## C (carbon) (Fd-3m, #227), N on C's site at the coherent twin boundary on (111), charge 0, with its carrier, as in a heavily doped crystal
DFT (r2SCAN) results
m_N at the fault-plane nearest site: 0.19 Bohr magnetons
μ(N) far from the fault: 0.18 Bohr magnetons